First-principles data

tetragonal CaPd<sub>2</sub>Sb<sub>2</sub> (calcium palladium antimonide) (I4/mmm) / r2SCAN / bare conduction-electron plasma energy E<sub>p</sub>: 5.11 eV / smallest principal Drude plasma energy ħω_p: 4.57 eV / lowest volume plasmon energy E<sub>p</sub>: 12.41 eV / LSPR quality factor −ε′/ε″ (λ = 633 nm): 0.09 / opaque-surface solar absorptance α<sub>sol</sub>: 47 % / daylight transmittance of a 10 nm film: 42 %
monoclinic La-Ir-Ga compound La<sub>6</sub>Ir<sub>3</sub>Ga (P2<sub>1</sub>/m) / r2SCAN / Ga 4s PDOS per atom integrated over occupied states: 1.3 / DOS-weighted average of E − E<sub>F</sub> over occupied Ga 4s states: -5.75 eV / Ga 4p PDOS per atom integrated over occupied states: 2.2 / DOS-weighted average of E − E<sub>F</sub> over occupied Ga 4p states: -0.97 eV
SrCu2ZnGa (Imm2) / r2SCAN / hyperbolic spectral bandwidth Δ(ħω): 0.00 eV / mean interband ε″ (800–2500 nm): 40
Y2MgRh3Ge4 (P-4m2) / r2SCAN / bare conduction-electron plasma energy E<sub>p</sub>: 4.37 eV / smallest principal Drude plasma energy ħω_p: 2.75 eV / lowest volume plasmon energy E<sub>p</sub>: 16.26 eV / LSPR quality factor −ε′/ε″ (λ = 633 nm): 0.39 / opaque-surface solar absorptance α<sub>sol</sub>: 41 % / daylight transmittance of a 10 nm film: 41 %
monoclinic Pd-Sn compound Pd<sub>7</sub>Sn<sub>3</sub> (C2/m) / r2SCAN / average QTAIM atomic volume of Pd: 16.8 Å³ / average QTAIM atomic volume of Sn: 15.9 Å³
orthorhombic Sc-Ta-Ru compound Sc<sub>2</sub>TaRu<sub>3</sub> (Cmmm) / r2SCAN / reflectance (λ = 450 nm): 50 % / reflectance (λ = 550 nm): 51 % / reflectance (λ = 633 nm): 53 % / reflectance (λ = 650 nm): 54 %
ScTiCoRh (P4mm) / r2SCAN / average QTAIM atomic volume of Sc: 10.4 Å³ / average QTAIM atomic volume of Ti: 9.8 Å³ / average QTAIM atomic volume of Co: 18.4 Å³ / average QTAIM atomic volume of Rh: 21.8 Å³
CrP2O6 (C2/c) / r2SCAN+U / main component V<sub>zz</sub> of the EFG tensor at Cr: 3.67 ×10²¹ V/m² / (V<sub>xx</sub> − V<sub>yy</sub>)/V<sub>zz</sub> at the Cr site: 0.10 / Cr NQCC (absolute value): 13.3 MHz / highest ν<sub>NQR</sub>(Cr): 6.67 MHz / main component V<sub>zz</sub> of the EFG tensor at P: -6.54 ×10²¹ V/m² / (V<sub>xx</sub> − V<sub>yy</sub>)/V<sub>zz</sub> at the P site: 0.65
trigonal BiInTeO<sub>6</sub> (P-31c) / r2SCAN / electron effective mass in the ab plane: 0.46 m0 / c-axis electron effective mass: 0.71 m0
LaNi2Au3 (P6/mmm) / r2SCAN / interband ε<sub>2</sub> at 0.5 eV: 98 / interband ε<sub>2</sub> at 0.75 eV: 105 / interband ε<sub>2</sub> at 1 eV: 56 / interband ε<sub>2</sub> at 1.25 eV: 32 / interband ε<sub>2</sub> at 1.5 eV: 24 / interband ε<sub>2</sub> at 2 eV: 17
SmAg₂Ge₂ (samarium silver germanide) (I4/mmm, No. 139) / r2SCAN / average QTAIM atomic volume of Sm: 19.9 Å³ / average QTAIM atomic volume of Ag: 19.4 Å³ / average QTAIM atomic volume of Ge: 20.6 Å³
monoclinic La-Co-Ru-Ir compound La<sub>8</sub>CoRuIr<sub>2</sub> (P2/m) / r2SCAN / bulk resistivity times mean free path along the axis where the product is largest: 32.6 ×10⁻¹⁶ Ω m²
L12 scandium trialuminide / r2SCAN / real dielectric function ε<sub>1</sub>(633 nm): 11 / imaginary permittivity ε″ at 633 nm: 35
rhombohedral Li<sub>2</sub>SrP<sub>2</sub>O<sub>7</sub> (R32) / r2SCAN / average QTAIM atomic volume of Li: 3.4 Å³ / average QTAIM atomic volume of Sr: 17.8 Å³ / average QTAIM atomic volume of P: 2.8 Å³ / average QTAIM atomic volume of O: 18.5 Å³
tetragonal V-Cr-Rh compound V<sub>3</sub>Cr<sub>2</sub>Rh (P4/mmm) / r2SCAN / T<sub>C</sub>: 1260 K / mean-field ordering temperature: 1930 K / Weiss temperature θ<sub>W</sub>: -3630 K / width of the magnon spectrum: 788 meV
tetragonal Ba-Ir-Au-Sn compound Ba<sub>2</sub>IrAu<sub>3</sub>Sn<sub>4</sub> (P-4m2) / r2SCAN / perceptual lightness L*: 78 / a*: 3 / yellowness (b*): 8 / C* (CIELAB color): 8